Simulation summary

Crystal	Symmetry	System	Method	Result
Sc$_6$Zr$_2$C$_6$NH	Fm$\bar{3}$m	spin-orbit: if heavy	r2SCAN with the coupling to phonons	γ (r2SCAN, with SOC correction if any) 15.61 mJ/(mol K²)
Zr$_5$Te$_3$I	Cm	-	DFT-r2SCAN	crystallographic density D$_x$ 7.04 g/cm^3; formation energy ΔE$_{cp}$ relative to the most competing phases 64 meV/atom; E$_{coh}$ 4.89 eV per atom; density of states at the Fermi energy 0.39 per eV per atom
ZrW$_2$N$_4$	Pbcn	spin-restricted	DFT-r2SCAN	crystallographic density D$_x$ 10.75 g/cm^3; E$_{coh}$ 6.95 eV per atom
Sr$_7$LaPt$_2$	R$\bar{3}$m	-	DFT-r2SCAN	⟨ε$_2$^inter⟩ (λ = 800–2500 nm) 23.8; average C$_{abs}$/V of a small sphere in water (λ = 700–1350 nm) 9.7 μm² per μm³; average C$_{abs}$/V of a small sphere in water (λ = 400–700 nm) 42.9 μm² per μm³
AlB2-type YB2	P6/mmm	-	DFT-r2SCAN	incompressibility 167 GPa
silicon phosphide	P6$_3$/mmc	-	HSE06 with spin-orbit coupling where it matters, over all directions	effective mass of electrons 0.35 m_e
CdIn2SnP4	I-4	temperature: 300	r2SCAN+rVV10	c-axis lattice thermal conductivity at room temperature from the Boltzmann transport equation with r2SCAN 23.93 W m-1 K-1
Ti$_2$ReC$_3$	P6$_3$/mmc	(10$\bar{1}$0) facet	DFT-r2SCAN	workfunction 4.39 eV